Computed values

Calculations on the reaction [Cl]* + Ru(EtCp)2 → EtCp* + [Cl]Ru(EtCp) (Ru(EtCp)2 = bis(ethylcyclopentadienyl)ruthenium) at a full inhibitor layer of trichloro(propyl)silane (bound by Si(nPr)Cl3 → SiC3H7Cl2* + Cl*; 2.0 per nm²), less one molecule per cell, on bare Cu(111) (1.48 nm² cell, gas at 10 Pa) with transition-state theory on r2SCAN+rVV10 (remark: not checked against measurements; a lower path may exist; from a constrained structure, not a true saddle; the products lie above the transition state; with estimated vibrations) yield a log₁₀ of the net reaction rate per surface site (s⁻¹) at 150 °C, side reactions ignored of -19.1, a log₁₀ of the net reaction rate per surface site (s⁻¹) at 250 °C, side reactions ignored of -14.8 and a log₁₀ of the net reaction rate per surface site (s⁻¹) at 350 °C, side reactions ignored of -12.1.
With transition-state theory on HSE06-D3(BJ)//r2SCAN+rVV10, we obtain for the reaction [C2H2N3]* + Ru(tmm)(CO)3 → [C2H2N3]Ru(tmm)(CO)2* + CO (Ru(tmm)(CO)3 = tricarbonyl(trimethylenemethane)ruthenium) at a full inhibitor layer of 1,2,4-triazole (bound by triazole + OH* → C2H2N3* + H2O; 3.4 per nm²), less one molecule per cell, on amorphous SiO2 with 4.1 OH per nm² (1.45 nm² cell, gas at 10 Pa) (remark: not checked against measurements; from a constrained structure, not a true saddle; one patch of a glass that a learned potential made; the slab has a lower form; with estimated vibrations) a log₁₀ of the net reaction rate per surface site (s⁻¹) at 150 °C, side reactions ignored of -17.7, a log₁₀ of the net reaction rate per surface site (s⁻¹) at 250 °C, side reactions ignored of -14.5 and a log₁₀ of the net reaction rate per surface site (s⁻¹) at 350 °C, side reactions ignored of -12.3.
With transition-state theory on r2SCAN+rVV10, we obtain for the reaction Ru(tmm)(CO)3 → Ru(tmm)(CO)2* + CO (Ru(tmm)(CO)3 = tricarbonyl(trimethylenemethane)ruthenium) at a full inhibitor layer of acetylacetone (enol) (bound by Hacac + OH* → C5H7O2* + H2O; 2.0 per nm²), less one molecule per cell, on amorphous TiO2 with 4.1 OH per nm² (1.46 nm² cell, gas at 10 Pa) (remark: not checked against measurements; from a constrained structure, not a true saddle; one patch of a glass that a learned potential made; with estimated vibrations) a log₁₀ of the net reaction rate per surface site (s⁻¹) at 150 °C, side reactions ignored of -15.0, a log₁₀ of the net reaction rate per surface site (s⁻¹) at 250 °C, side reactions ignored of -12.3 and a log₁₀ of the net reaction rate per surface site (s⁻¹) at 350 °C, side reactions ignored of -10.5.
With transition-state theory on rev-vdW-DF2//r2SCAN+rVV10, we obtain for the reaction [C3H7O]* + Mo(CO)6 → [C3H7O]Mo(CO)5* + CO at a full inhibitor layer of isopropanol (bound by iPrOH → C3H7O* + ½ H2; 4.0 per nm²) on clean tungsten (110) surface (1.48 nm² cell, gas at 10 Pa) (remark: not checked against measurements; from a constrained structure, not a true saddle; the top may be a constrained point on the way into the layer; with estimated vibrations) a log₁₀ of the net reaction rate per surface site (s⁻¹) at 150 °C, side reactions ignored of -22.3, a log₁₀ of the net reaction rate per surface site (s⁻¹) at 250 °C, side reactions ignored of -18.5 and a log₁₀ of the net reaction rate per surface site (s⁻¹) at 350 °C, side reactions ignored of -15.8.
With transition-state theory on r2SCAN+rVV10, we obtain for the reaction O-H* + SiMe2(nOct)(NMe2) → O-SiMe2(nOct)* + HNMe2 (SiMe2(nOct)(NMe2) = (dimethylamino)dimethyl(octyl)silane) on amorphous Al2O3 with 7.2 OH/nm² (2.22 nm² cell, gas at 10 Pa) (remark: this method missed its lab check on sticking probabilities; a lower path may exist; crowded by its periodic images; one patch of a glass that a learned potential made; the slab has a lower form) a log₁₀ of the net reaction rate per surface site (s⁻¹) at 150 °C, side reactions ignored of -1.1, a log₁₀ of the net reaction rate per surface site (s⁻¹) at 250 °C, side reactions ignored of -1.3, a log₁₀ of the net reaction rate per surface site (s⁻¹) at 350 °C, side reactions ignored of -2.0 and a log₁₀ of the net reaction rate per surface site (s⁻¹) at 450 °C, side reactions ignored of -2.5.
With transition-state theory on r2SCAN+rVV10, we obtain for the reaction C5HF6O2* + H2O → Hhfac + OH* at a full inhibitor layer of hexafluoroacetylacetone (enol) (bound by Hhfac + NH2* → C5HO2F6* + NH3; 1.7 per nm²) on a-Si3N4 with 4.3 NH2/nm² and 4.3 NH/nm² (1.16 nm² cell, gas at 10 Pa) (remark: this method missed its lab check on layers' densities and losses; its edge-sharing tetrahedra may be unusually reactive; one patch of a glass that a learned potential made; the slab has a lower form) a log₁₀ of the net reaction rate per surface site (s⁻¹) at 150 °C, side reactions ignored of -9.9, a log₁₀ of the net reaction rate per surface site (s⁻¹) at 250 °C, side reactions ignored of -8.1, a log₁₀ of the net reaction rate per surface site (s⁻¹) at 350 °C, side reactions ignored of -6.8 and a log₁₀ of the net reaction rate per surface site (s⁻¹) at 450 °C, side reactions ignored of -5.8.
With transition-state theory on rev-vdW-DF2//r2SCAN+rVV10, we obtain for the reaction [C5H14NSi]* + Ru(EtCp)(dmpd) → dmpd* + [C5H14NSi]Ru(EtCp)* (Ru(EtCp)(dmpd) = (2,4-dimethylpentadienyl)(ethylcyclopentadienyl)ruthenium) at a full inhibitor layer of (dimethylamino)trimethylsilane (bound by SiMe3(NMe2) → SiC5H14N* + ½ H2; 1.9 per nm²) on clean ruthenium (0001) surface (1.57 nm² cell, gas at 10 Pa) (remark: not checked against measurements; from a constrained structure, not a true saddle; the final products' energy is unknown; with estimated vibrations) a log₁₀ of the net reaction rate per surface site (s⁻¹) at 150 °C, side reactions ignored of -49.2, a log₁₀ of the net reaction rate per surface site (s⁻¹) at 250 °C, side reactions ignored of -40.0 and a log₁₀ of the net reaction rate per surface site (s⁻¹) at 350 °C, side reactions ignored of -33.7.
With transition-state theory on optB88-vdW//r2SCAN+rVV10, we obtain for the reaction [C4H9S]* + Mo(CO)6 → [C4H9S]Mo(CO)5* + CO at a full inhibitor layer of butanethiol (bound by BuSH → C4H9S* + ½ H2; 5.9 per nm²) on clean molybdenum (110) surface (1.54 nm² cell, gas at 10 Pa) (remark: not checked against measurements; a structure isn't fully relaxed; from a constrained structure, not a true saddle; the final products' energy is unknown; with estimated vibrations) a log₁₀ of the net reaction rate per surface site (s⁻¹) at 150 °C, side reactions ignored of -62.5, a log₁₀ of the net reaction rate per surface site (s⁻¹) at 250 °C, side reactions ignored of -51.0 and a log₁₀ of the net reaction rate per surface site (s⁻¹) at 350 °C, side reactions ignored of -43.1.